[HSE06 on r2SCAN geometries] amorphous InGaZnO4 with a low mass density of 5.53 g cm⁻³, Ga atom (neighbours O at 1.80, 1.81 and 1.91 Å; nearest metal Zn at 2.76 Å; 1.65 Å from the defect) with the most spin in its sphere at an O vacancy (charge +1; the missing O was bonded to 1 Ga and 2 Zn; nearest metals Ga at 1.6 Å, Zn at 1.9 Å, Ga at 3.0 Å, Zn at 3.2 Å and Ga at 3.7 Å) (remark: not checked against measurements; a learned potential made the glass; this method's Ga and In couplings were 30 to 70% too small in two measured radicals; the isotropic part lacks core polarization; this form is never the stable one in HSE06): isotropic hyperfine coupling a_iso of gallium-69 = 1354 MHz, principal hyperfine parameter Aii(⁶⁹Ga), smallest by absolute value = 1287 MHz, intermediate-magnitude principal value of the ⁶⁹Ga hyperfine tensor = 1289 MHz, principal ⁶⁹Ga HFCC (largest in magnitude) = 1487 MHz